First-principles data

The reaction O-MoCl4* + iPrOH → O-MoCl3(OiPr)* + HCl (co-reactant's ligand exchange; following O-H* + MoCl5 → O-MoCl4* + HCl; the grafted Mo is bonded to one O of the surface) on SiO$_2$(101) surface (α-cristobalite) bearing 4.9 OH/nm² as single silanols (1.63 nm² cell) was studied in r2SCAN+rVV10, where its transition-state interatomic distance of the Mo–O bond made in the reaction equals 1.92 Å, its transition-state interatomic distance of the H–O bond made in the reaction equals 0.99 Å, its transition-state interatomic distance of the H–Cl bond made in the reaction equals 1.45 Å, its TS bond length of the shorter of the two O–H bonds that are cleaved equals 1.36 Å, its transition-state interatomic distance of the O–H bond broken in the reaction, larger of two values equals 1.74 Å and its R(Mo-Cl) in the transition-state geometry, bond broken equals 2.55 Å.